Computed values

At the DFT (PBEsol) level, the (11-20) face of ordered K0.5Na0.5I in R-3m, rhombohedral (7.1 Å thick film) shows an ionization potential (IP) of 5.28 eV. At the r2SCAN meta-GGA level, SnSi2N4 in Pm, monoclinic shows an average nearest-neighbor distance around Si (CN = 4) of 1.775 Å. At the HSE06@PBE level, the (110) face of zincblende cadmium sulfide (4.2 Å thick film) shows an electron affinity of 3.71 eV. In the lab, CdS (P63mc) shows an electron affinity of 4.5 eV (approximate value). According to DFT (PBE), the (001) face of MnP-type nickel monosilicide (11.2 Å thick film) has a mean nearest-neighbor separation of 2.284 Å, a slab thickness between the outermost nuclei of 9.885 Å and a minimum nearest-neighbour distance of 2.257 Å.